DFT results

germanium disulfide (GeS2) [I-42d] by r²SCAN → electronic permittivity by r2SCAN 5.32
Ti4Os5Ge [C2/m] by r²SCAN → magnetic moment 0.00 μB/atom
Al2CS (001) [P-4m2] by r²SCAN → surface energy 1.30 J/m2
Pt4Br5F11 [P1] by r2SCAN+rVV10 → volume 17.6 Å³/atom